First-principles data

* amorphous Ga-Zn oxide (Ga:Zn = 2:1), O atom (bonded to 2 Ga and 1 Zn; 2.77 Å from the defect) (the higher in coupling of 2 such) at interstitial H (charge -1; as H on metal; nearest metals Ga at 1.6 Å, Ga at 2.7 Å, Zn at 3.0 Å, Zn at 3.0 Å and Ga at 3.1 Å): LAK on r²SCAN geometries (remark: such values missed their lab check; a learned potential made the glass; usually not the lowest form at this charge) electric quadrupole coupling constant C_Q of the O-17 nucleus 5.26 MHz
* amorphous In-Zn oxide (In:Zn = 1:1), O atom (of a hydroxyl; neighbours Zn at 2.01 Å (which has 3 O), In at 2.17 Å (5 O); H at 1.001 Å; 1.0 Å from the defect) at an O vacancy holding two H (charge +2; as one H on metal and a hydroxyl; the missing O was bonded to 3 In and 1 Zn; nearest metals Zn at 1.8 Å, In at 2.2 Å, In at 2.3 Å, In at 2.8 Å and In at 3.0 Å): r2SCAN (remark: such values missed their lab check; a learned potential made the glass; the sign means little, as η is near 1) electric quadrupole coupling constant C_Q of the O-17 nucleus -4.04 MHz, electric field gradient asymmetry parameter 0.84
* amorphous Ga2O3, O atom (bonded to 3 Ga; 3.33 Å from the defect) at an O vacancy (charge 0; the missing O was bonded to 4 Ga; nearest metals Ga at 2.0 Å, Ga at 2.1 Å, Ga at 2.3 Å, Ga at 2.3 Å and Ga at 3.1 Å): LAK on r²SCAN geometries (remark: such values missed their lab check; a learned potential made the glass) electric quadrupole coupling constant C_Q of the O-17 nucleus 5.75 MHz
* glassy InGaZnO4, O atom (bonded to 1 In, 1 Ga and 1 Zn; 2.23 Å from the defect) at an O vacancy with one H 4.0 Å away (charge -1; as H on metal; the missing O was bonded to 1 In, 1 Ga and 1 Zn; the metals nearest to the vacant site are Ga at 1.4 Å, In at 1.7 Å, Zn at 2.2 Å, Zn at 3.3 Å and In at 3.5 Å): LAK on r²SCAN geometries (remark: such values missed their lab check; a learned potential made the glass; metals trap two of the electrons, and in HSE06 such forms are almost never as stable as charge +1) electric quadrupole coupling constant C_Q of the O-17 nucleus 5.32 MHz
* amorphous In-Ga-Zn oxide (In:Ga:Zn = 1:1:2), O atom (bonded to 2 In and 2 Zn; 3.48 Å from the defect) at an O vacancy (charge 0; the missing O was bonded to 1 In, 1 Ga and 2 Zn; nearest metals Ga at 1.6 Å, In at 1.6 Å, Zn at 2.7 Å, Zn at 2.9 Å and Ga at 3.1 Å): r2SCAN (remark: such values missed their lab check; a learned potential made the glass; the sign means little, as η is near 1) electric quadrupole coupling constant C_Q of the O-17 nucleus 4.01 MHz, electric field gradient asymmetry parameter 0.94
* a-Ga-Zn-O (cation ratio Ga:Zn = 1:5), O atom (neighbours Zn at 1.77 Å (which has 2 O), Zn at 1.91 Å (4 O), Zn at 1.92 Å (4 O); 3.07 Å from the defect) at an O vacancy (charge +2; the missing O was bonded to 1 Ga and 2 Zn; nearest metals Ga at 1.8 Å, Zn at 2.1 Å, Zn at 2.5 Å, Zn at 3.2 Å and Zn at 3.6 Å): HSE06 on r²SCAN geometries (remark: such values missed their lab check; a learned potential made the glass; the sign means little, as η is near 1) electric quadrupole coupling constant C_Q of the O-17 nucleus 3.78 MHz, electric field gradient asymmetry parameter 0.96
* a-In-Zn-O (cation ratio In:Zn = 5:1), O atom (bonded to 3 In; 3.56 Å from the defect) at an O vacancy (charge +2; the missing O was bonded to 4 In; nearest metals In at 2.3 Å, In at 2.7 Å, In at 2.7 Å, In at 2.8 Å and In at 3.4 Å): HSE06 on r²SCAN geometries (remark: such values missed their lab check; a learned potential made the glass) electric quadrupole coupling constant C_Q of the O-17 nucleus 2.79 MHz
* amorphous indium gallium zinc oxide with an atomic ratio of In:Ga:Zn = 1:2:1, O atom (bonded to 2 In and 1 Ga; 2.89 Å from the defect) at interstitial H (charge -1; as a hydroxyl; nearest metals In at 2.7 Å, In at 2.9 Å, Ga at 3.1 Å, Ga at 3.2 Å and In at 3.2 Å): r2SCAN (remark: such values missed their lab check; a learned potential made the glass; metals trap two of the electrons, and in HSE06 such forms are almost never as stable as charge +1; includes a lasting rearrangement of the glass) electric quadrupole coupling constant C_Q of the O-17 nucleus 5.54 MHz, electric field gradient asymmetry parameter 0.57
* a-Ga-Zn-O (cation ratio Ga:Zn = 1:1), O atom (bonded to 2 Ga and 2 Zn; to 1 Ga and 2 Zn without the defect; 3.35 Å from the defect) at interstitial H (charge +1; as a hydroxyl; nearest metals Ga at 2.4 Å, Zn at 2.4 Å, Ga at 2.7 Å, Ga at 2.7 Å and Zn at 2.9 Å): r2SCAN (remark: such values missed their lab check; a learned potential made the glass; includes a lasting rearrangement of the glass) electric quadrupole coupling constant C_Q of the O-17 nucleus -3.36 MHz, electric field gradient asymmetry parameter 0.40
* amorphous In-Ga-Zn oxide (In:Ga:Zn = 5:1:6), O atom (bonded to 3 In and 1 Zn; 3.25 Å from the defect) at an O vacancy with one H 2.7 Å away (charge -1; as H on metal; the missing O was bonded to 2 In and 2 Zn; the metals nearest to the vacant site are In at 1.7 Å, Zn at 1.9 Å, In at 2.0 Å, Zn at 2.7 Å and Ga at 3.6 Å): HSE06 on r²SCAN geometries (remark: such values missed their lab check; a learned potential made the glass; it may ionize in a larger cell; metals trap two of the electrons, and in HSE06 such forms are almost never as stable as charge +1) electric quadrupole coupling constant C_Q of the O-17 nucleus -1.68 MHz
* amorphous indium gallium zinc oxide with an atomic ratio of In:Ga:Zn = 2:3:1, O atom (neighbours Ga at 1.98 Å (which has 4 O), In at 2.16 Å (6 O), In at 2.33 Å (5 O), In at 2.56 Å (6 O); 2.78 Å from the defect) at interstitial H (charge -1; as H on metal; nearest metals Ga at 1.7 Å, In at 2.2 Å, Ga at 2.8 Å, Zn at 2.9 Å and In at 3.0 Å): r2SCAN (remark: such values missed their lab check; a learned potential made the glass; usually not the lowest form at this charge; includes a lasting rearrangement of the glass) electric quadrupole coupling constant C_Q of the O-17 nucleus 2.93 MHz, electric field gradient asymmetry parameter 0.63
* amorphous In-Ga-Zn oxide (In:Ga:Zn = 4:1:1), O atom (bonded to 3 In and 1 Zn at 2.12 to 2.15 Å), defect-free, quenched sample 5: r²SCAN with semicore states (remark: such values missed their lab check; a learned potential made the glass) electric quadrupole coupling constant C_Q of the O-17 nucleus 2.41 MHz
* amorphous In-Ga-Zn oxide (In:Ga:Zn = 1:3:6), O atom (bonded to 2 In and 1 Ga; 3.42 Å from the defect) at an O vacancy (charge +2; the missing O was bonded to 2 Ga and 1 Zn; nearest metals Ga at 2.0 Å, Zn at 2.5 Å, Zn at 3.1 Å, Ga at 3.2 Å and Zn at 3.4 Å): HSE06 on r²SCAN geometries (remark: such values missed their lab check; a learned potential made the glass; includes a lasting rearrangement of the glass) electric quadrupole coupling constant C_Q of the O-17 nucleus 3.29 MHz
* amorphous In-Ga-Zn oxide (In:Ga:Zn = 1:3:2), O atom (bonded to 2 Ga and 2 Zn at 1.88 to 2.03 Å), defect-free, quenched sample 6: LAK on r²SCAN geometries (remark: such values missed their lab check; a learned potential made the glass; the sign means little, as η is near 1) electric quadrupole coupling constant C_Q of the O-17 nucleus 1.83 MHz
* glassy In2O3, O atom (bonded to 3 In at 2.06 to 2.18 Å), sample 5, generated by quenching, no defect introduced: r²SCAN with semicore states (remark: such values missed their lab check; a learned potential made the glass) electric quadrupole coupling constant C_Q of the O-17 nucleus 4.06 MHz
* amorphous In-Ga oxide (In:Ga = 2:1), O atom (bonded to 2 In and 1 Ga at 1.87 to 2.20 Å), defect-free, quenched sample 5: LAK on r²SCAN geometries (remark: such values missed their lab check; a learned potential made the glass) electric quadrupole coupling constant C_Q of the O-17 nucleus 3.81 MHz